Calculated properties

V3NiB5 (Cmcm, orthorhombic); GGA-PBEsol; calculated band gap 0.00 eV
ZnAl2SiN4 (P21, monoclinic), (1 0 1) face; r²SCAN; surface energy 1.91 J m-2